When an In atom (bonded to 5 O; to 6 O without the defect; 2.47 Å from the defect) at an O vacancy holding one H (charge -1; as H on metal; the missing O was bonded to 3 In and 1 Zn; nearest metals Zn at 1.6 Å, In at 2.0 Å, In at 2.3 Å, In at 2.5 Å and Ga at 3.6 Å) in am-InGaZnO4 is calculated with r2SCAN (remark: not checked against measurements; a learned potential made the glass; metals trap two of the electrons, and in HSE06 such forms are almost never as stable as charge +1; without the cell's charged background, about 0.2 eV higher per unit of positive charge; with the core hole its sign may differ), the initial-state contribution to the In 1s binding energy shift from the average over In atoms in the defect-free film is -0.01 eV and the In 1s BE shift (initial state only, same atom, defective minus pristine) is 0.11 eV.
When an In atom (neighbours O at 2.05, 2.05, 2.11, 2.28 and 2.31 Å; nearest metal Zn at 3.06 Å; 2.58 Å from the defect) at an O vacancy (charge +2; the missing O was bonded to 2 In and 1 Zn; nearest metals In at 2.1 Å, Zn at 2.2 Å, In at 2.6 Å, In at 3.3 Å and In at 3.4 Å) in amorphous In-Ga-Zn oxide (In:Ga:Zn = 10:1:1) is calculated with r2SCAN (remark: not checked against measurements; a learned potential made the glass; without the cell's charged background, about 0.2 eV higher per unit of positive charge; with the core hole its sign may differ), the initial-state contribution to the In 1s binding energy shift from the average over In atoms in the defect-free film is 0.23 eV and the In 1s BE shift (initial state only, same atom, defective minus pristine) is 0.73 eV.
We ran r2SCAN on an In atom (bonded to 5 O; 2.82 Å from the defect) at interstitial H (charge -1; as H on metal; nearest metals In at 2.0 Å, In at 2.0 Å, In at 2.6 Å, In at 2.8 Å and In at 3.4 Å) in am-In2O3 (remark: not checked against measurements; a learned potential made the glass; usually not the lowest form at this charge; without the cell's charged background, about 0.2 eV higher per unit of positive charge; with the core hole its sign may differ) and found that its initial-state contribution to the In 1s binding energy shift from the average over In atoms in the defect-free film is 0.10 eV and its In 1s BE shift (initial state only, same atom, defective minus pristine) is 0.06 eV.